Computed values

hexagonal GaN, manganese-for-gallium substitution neighboring a magnesium-for-gallium substitution (MnGa–MgGa), charge -1, spin 2, about Cs symmetry, nucleus: Mn with 4 N at 1.89 to 2.02 Å, part of the defect and with the most spin
functional: PBEsol on HSE06 geometries
remark: not checked against measurements
nuclear quadrupole coupling constant of ⁵⁵Mn: 35.4 MHz